Simulation summary

transition-state theory on r2SCAN+rVV10 (no better than guessing on published processes) run on bare Cu(111) versus amorphous SiO2 with 4.1 OH per nm², initial uptake of tetrakis(ethylmethylamido)hafnium after the inhibitor acetylacetone (enol) (100 Pa; a full layer wherever it stays), precursor at 10 Pa (remark: this method missed its lab check on sticking probabilities; first steps on ideal surfaces, not a film's selectivity; one patch of a glass that a learned potential made; the limits are for a further step that takes 1 s or no time; the slab has a lower form; this approach missed its lab check on selectivity; uptake on Cu(111) may be too high; uptake on SiO2 may be too high) finished: lower limit of log10 of the uptake rate on Cu(111) over that on SiO2 (150 °C) = -14.0, lower limit of log10 of the uptake rate on Cu(111) over that on SiO2 (250 °C) = -13.1, lower limit of log10 of the uptake rate on Cu(111) over that on SiO2 (350 °C) = -12.2, upper limit of log10 of the uptake rate on Cu(111) over that on SiO2 (150 °C) = -4.9, upper limit of log10 of the uptake rate on Cu(111) over that on SiO2 (250 °C) = -5.5, upper limit of log10 of the uptake rate on Cu(111) over that on SiO2 (350 °C) = -5.9